| crystal | case | theory | remark | result |
|---|---|---|---|---|
| HF-treated Si(110) (starting termination of one H per top Si, uptake of 0.8 HF per nm²) | recoil ejection of F from the surface, outermost F atom with 1 F-Si bond to the surface, recoil along the outward surface normal, 1.25 nm² cell, 0 K | RPBE on r2SCAN geometries | the same calculation in r2SCAN missed its lab check on differences between elements' cohesive energies | frozen-geometry removal energy E$_{rem}$ of neutral F 5.83 eV |
| fluorinated monoclinic HfO$_2$($\bar{1}$11) with 18.3 × 10¹⁴ F atoms/cm² | recoil ejection of HfF from the surface, outward normal kick, whole HfF moiety with shared ligands, anchored by 4 Hf-O, 3 Hf-F and 1 F-Hf bonds, Hf 2.72 Å below the highest atom, 1.31 nm² cell, 0 K | r2SCAN+rVV10 on r2SCAN geometries | not checked against measurements | energy to remove a neutral HfF fragment to infinity without any relaxation 20.20 eV |